First-principles data

According to DSH, Ca1 F2 N2 Sr3 [#166] has a calculated band gap of 3.36 eV.
At the HSE06 hybrid DFT level, Ca1 Cs1 H4 Rb1 [#107] shows a calculated band gap of 4.19 eV.
At the HSE06 hybrid DFT level, layered LiMoO₂ [#166] (at 4 GPa) shows a calculated band gap of 0.00 eV.
At the DD-RSH-CAM+SOC level, orthorhombic LaYO₃ [#62] shows a calculated band gap of 7.68 eV.
At the PBEsol+DMFT level, N2 Ta1 Ti1 [#36] shows a calculated band gap of 0.00 eV.
At the PBE0 level, Ag1 Sc1 Se2 [#164] (at 3 GPa) shows a calculated band gap of 1.85 eV.
According to DD-r2SCANH, rhombohedral Al₄C₃ (-3% biaxial strain in the (10-10) plane) has a calculated band gap of 2.03 eV. When unstrained Al4C3 (R-3m) is measured, the band gap is 2.0 eV (approximate value).
At the SCAN+rVV10 level, Cu2 S2 Se2 Si1 Zn1 [#42] (-3% biaxial strain in the (001) plane) shows a calculated band gap of 1.30 eV.
At the HSE06 hybrid DFT level, Gd2 In1 O1 Sc1 [#123] (remark: not the ground state) shows a calculated band gap of 0.00 eV.
According to rVV10+SOC, Hf2TaS3Te3 [P3m1] has a calculated band gap of 0.00 eV.
At the r2SCAN meta-GGA level, ZrWO4 [Pc] shows a calculated band gap of 0.00 eV.
At the HSE06 hybrid DFT level, Cu4 Hg1 [#87] (+2% uniaxial strain along [110]) shows a calculated band gap of 0.00 eV.
According to r2SCAN meta-GGA, SiH3Cl [Pmn21] has a calculated band gap of 5.79 eV.
According to HSE06 hybrid DFT, Co2 Ta1 [#65] has a calculated band gap of 0.00 eV.
According to SCAN0, Cd1 O2 S1 Se1 Zn3 [#1] has a calculated band gap of 2.72 eV.
At the HSE06 hybrid DFT level, Mg1 Pd3 [#166] shows a calculated band gap of 0.00 eV.